Calculated properties

Ruddlesden–Popper Ba₃Zr₂O₇ by r²SCAN → ρ_calc 6.076 g/cm³, average nearest-neighbor distance 2.263 angstrom, a-axis length 4.203 angstrom, c 21.85 angstrom
SrHF [F-43m], -0.75% biaxial strain in the (001) plane by HSE06@PBE → calculated VBM–CBM gap 5.84 eV
monoclinic ordered Sn₀.₅Ge₀.₅Se₀.₇₅Te₀.₂₅ [Pm], under biaxial strain of +1.5% in the (001) plane by rev-vdW-DF2 → longest center-to-vertex distance in the Ge coordination polyhedron 2.830 angstrom, ε_zz (z normal to the (001) plane) -0.686 %
monoclinic Zn₂Cr₃MnO₈ [C2/m] by r²SCAN → max. atomic spin moment m_s 3.760 μ_B